AlCdGeN$_{3}$ (space group P2$_{1}$); DFT-PBEsol; ε$_{∞}$ (isotropic average) 5.873; directionally averaged long-wavelength refractive index 2.423
CdAs$_{2}$ (space group I4$_{1}$22), -4.5% isotropic strain within the (110) plane; BLYP+D3(BJ)-ATM; calculated smallest valence-to-conduction band gap at the same k-point 0.715 eV